DFT results

## MoBr4* decomposition to MoBr3* + Br* over Mo/N-terminated β-Mo2N(001)
harmonic transition-state theory on r2SCAN+rVV10//rev-vdW-DF2 results
remark: the same calculation in rev-vdW-DF2 missed its lab check on barriers; may include the slab's own magnetism; it probably has a faster way to split; a reactant or product has no intact minimum
log10 of the forward rate constant in s⁻¹ at 200 °C: 4.5
log10 of the forward rate constant in s⁻¹ at 300 °C: 5.9
log10 of the forward rate constant in s⁻¹ at 400 °C: 7.0

## wurtzite GaN with Zn on 8.33% of the cation sites and Ti on 8.33% of the cation sites, stress-free, one quasi-random Ga40Zn4Ti4N48 cell, lowest unconstrained path found for polarization reversal in 48 formula units
r2SCAN+rVV10 results
remark: not checked against measurements
polarization reversal barrier: 104.5 meV per formula unit

## non-crystalline In–Ga–Zn oxide with [In]:[Ga]:[Zn] = 1:3:6, O atom (bonded to 1 In and 2 Ga; 3.78 Å from the defect) at interstitial H (charge +1; as a hydroxyl; nearest metals Zn at 2.4 Å, Zn at 2.5 Å, Zn at 2.5 Å, Zn at 2.6 Å and Ga at 2.8 Å)
r²SCAN results
remark: not checked against measurements; a learned potential made the glass; without the cell's charged background, about 0.2 eV higher per unit of positive charge; with the core hole its sign may differ
initial-state O 1s core-level binding energy shift relative to the O average in the defect-free film: 0.89 eV
initial-state oxygen 1s core-electron binding energy minus that of the same atom without the defect: 0.07 eV

## an isolated pair of neutral Ti and Rb atoms, lowest electronic state found, spin-unrestricted
scalar-relativistic r2SCAN results
remark: spin-contaminated, so the true ground state's may differ
difference between the numbers of majority- and minority-spin electrons at 0.35 Å: 1

## removal of one fluorine atom from an isolated CF3O molecule to leave COF2, parent molecule: trifluoromethoxy radical
B2GP-PLYP-D3(BJ)//ωB97X-D3(BJ) results
remark: not checked against measurements
bond dissociation energy D_0: 0.95 eV

## 2H-MoS2 in P63/mmc, interstitial N
HSE06 results
remark: a lower state may be missing; this method missed its lab check on levels
luminescence band width at 300 K for capture of an electron by the defect with charge 0: 0.20 eV

## a-SiO2, reaction Si-O + HBr → Si-Br + H-O of one molecule with one Si-O bond, for one 1.64 Å Si–O bond chosen for its low-energy transition state, attacked Si coordinated by 4 O, leaving O by 2 Si, Si–O–Si angle 128°
r2SCAN+rVV10 results
remark: this method missed its lab check on reaction energies; a learned potential made the glass
ΔGr (T = 25 °C, pi = 1 bar for every gas): 0.59 eV
ΔGr (T = 400 °C, pi = 1 bar for every gas): 1.14 eV
ΔGr (T = 900 °C, pi = 1 bar for every gas): 1.83 eV

## non-crystalline Ta2O5 with 4.7 surface OH groups per square nanometer, reaction O-H* + HfCl4 → O-HfCl3* + HCl at a full inhibitor layer of acetylacetone (enol) (bound by Hacac + OH* → C5H7O2* + H2O; 3.1 per nm²), less one molecule per cell,, cell footprint 1.27 nm²
rev-vdW-DF2//r2SCAN+rVV10 results
remark: not checked against measurements; from a constrained structure, not a true saddle; one patch of a glass that a learned potential made; the slab has a lower form
transition-state energy relative to the separated reactants: -1.52 eV
Ea from the adsorbed state: 0.72 eV
transition-state energy difference between the inhibited and uninhibited surfaces (inhibited − uninhibited, each at its best site): -0.39 eV

## gas-phase dissociation SiH(OMe)2⁻ → SiH(OMe)⁻ + OCH3
ωB97M-V//ωB97X-D3(BJ) results
remark: not checked against measurements
dissociation energy D_0: 4.24 eV

## the aqueous conversion of [VO(H2O2)(O2)2]⁻ (roughly pentagonal pyramidal, singlet, ligand bound by 4 O and 1 OH, protonated at O and coordinated O) to [VO(HO2)2(O2)]⁻ (square pyramidal, singlet, ligand bound by 4 O, protonated at O ×2), balanced by liquid water; ligand, in any protonation state: peroxide
r2SCAN-D4/SMD//B3LYP-D4 with no outer waters results
remark: not checked against measurements
standard Gibbs energy change (ΔG°, 25 °C): -5.4 kJ mol⁻¹

## gaseous C3F8, name: octafluoropropane
binary-encounter-Bethe (BEB) theory on Hartree-Fock orbitals with an ωB97M-V threshold results
remark: not checked against measurements; its ionization threshold is unsure
electron energy E_max at peak ionization cross section: 130 eV

## single Mg interstitial in silicon-rich amorphous SiN:H with 13% H content, for q = 0, averaged over cells with only the lowest-energy site of each counted
r²SCAN results
remark: this method missed its lab check; the glass is a bond-switching model
d_min(Mg–X), X = any neighbouring atom: 1.90 Å